DFT results

Calculations on interstitial Ga in diamond cubic Si (Fd-3m) (charge +1, atom: Si with 4 Si at 2.35 to 2.43 Å and 1 Ga at 2.49 Å, 2.5 Å from the defect) with r2SCAN ΔSCF (remark: such values missed their lab check; one k-point can split like atoms by about 0.3 eV; the frozen core may make Si's shifts 10 to 20% too large) yield a Si 2p core-level shift relative to the perfect crystal of 0.62 eV, an initial-state component of the silicon 2p XPS chemical shift, referenced to the defect-free host of 0.73 eV and a final-state contribution to the Si 2p core-level shift relative to the perfect crystal of -0.11 eV.
Calculations on a Si atom (bonded to 1 H at 1.49 Å, 1 O at 1.62 Å and 2 Si at 2.30 to 2.32 Å; bonded to the added H; 2.6 Å into the Si from the interface) at a regular Si-Si bond with added 2 H (charge 0; 0.6 Å into the Si from the interface) in a stack of model structure 3 for the SiO2-on-Si(001) system with HSE06 ΔSCF (remark: atoms' shifts narrowly missed their lab check; one small model of the interface; atoms move off their sites; a lower structure may be missing; the frozen core made Si's shifts 12% too large in test molecules) yield a Si 2p chemical shift relative to the same atom in the absence of the defect of 0.26 eV.
Calculations on a Si atom (bonded to 4 C at 1.83 to 1.88 Å; 2.6 Å from the defect's centre; 5.1 Å into the 4H-SiC from the interface) at interstitial C (charge +1; spin moment 1 μB; 7.3 Å into the 4H-SiC from the interface) in a stack of SiO2 on a 4H-SiC(11-20) substrate with PBEsol ΔSCF on HSE06 geometries (remark: atoms' shifts narrowly missed their lab check; one small model of the interface; the mean of any spin-split line; the frozen core made Si's shifts 12% too large in test molecules) yield a Si 2p chemical shift relative to the same atom in the absence of the defect of 0.35 eV.
Calculations on the mean line of the regular Si atoms inside the amorphous SiO2 on the channel's lower face in a stack of Si(001)/nitrided SiO2/HfO2 stack with PBEsol ΔSCF on HSE06 geometries (remark: one small model of the interface; the frozen core made Si's shifts 12% too large in test molecules; includes this model's interface dipole) yield a Si 2p chemical shift from the average binding energy in the bulk-like region of the elemental Si of 3.47 eV.
Calculations on a Si atom (bonded to 2 Si at 2.33 to 2.35 Å and 2 Ge at 2.36 to 2.37 Å; 2.7 Å into the Si0.75Ge0.25 from the interface) in a stack of SiO2 on (110)-oriented Si0.75Ge0.25 strained to match the silicon lattice with r2SCAN ΔSCF on HSE06 geometries (remark: atoms' shifts narrowly missed their lab check; one small model of the interface; the frozen core made Si's shifts 12% too large in test molecules) yield a Si 2p XPS peak shift toward higher binding energy from the average position inside the Si0.75Ge0.25 of -0.07 eV.